Computed values

With RPBE//rev-vdW-DF2, we obtain for the reaction Ru(CH3C(O)CHC(CH2)O)(acac)(CO)2* → Ru(acac)(CO)2* + CH3C(O)CHC(CH2)O* on Ru(0001) precovered with 15.7 Si per nm² (1.59 nm² cell, acac: acetylacetonate) (remark: this method puts whole depositions too far uphill; an adsorbed state may be short-lived; the search may have missed a lower arrangement of the layer) a reaction energy with each species adsorbed separately of -2.35 eV.

Calculations on the decomposition of surface-bound CH3 to surface-bound CH2 and hydrogen adatom on Mo(111) with RPBE//rev-vdW-DF2 (remark: not checked against measurements) yield a reaction energy with each species adsorbed separately of -0.05 eV.

Calculations on CCO(a) → CO(a) + C(a) on the iridium (211) surface with optB88-vdW//rev-vdW-DF2 (remark: not checked against measurements) yield a reaction energy with each species adsorbed separately of -1.14 eV.

Calculations on the etch step *RhCl2 + *Cl → RhCl3(g) (the Rh is an adatom, and takes Cl from the terrace) on Rh(111) + 6.0 Cl nm⁻² (terrace) (A = 0.99 nm² per surface cell) with rev-vdW-DF2//r2SCAN+rVV10 (remark: not checked against measurements; another form of the site takes a further ligand with no barrier; its electronic state is in doubt; r2SCAN+rVV10's magnetism here may be an artefact) yield a ΔE_rxn (to adsorbed products) of -0.07 eV and an energy of reaction forming the adsorbed product, lowest-energy structure found of -0.14 eV.

With r2SCAN+rVV10, we obtain for the reaction O-[C3H9Si]* + MoF6 → O-MoF5* + [C3H9Si]F at a full inhibitor layer of (dimethylamino)trimethylsilane (bound by SiMe3(NMe2) + H* → SiC3H9* + C2H7N; 2.8 per nm²), less one molecule per cell, on amorphous SiO2 with 4.1 OH/nm² (slab cell with a surface area of 1.45 nm²) (remark: not checked against measurements; one patch of a glass that a learned potential made; the separated products may be too high; the slab has a lower form) a ΔEr for non-interacting reactants going to non-interacting products of -0.16 eV.

With rev-vdW-DF2, we obtain for *CHCHCHO + *O → *CCHCHO + *OH on Cu(111) (remark: not checked against measurements) a reaction energy with each species adsorbed separately of -0.21 eV.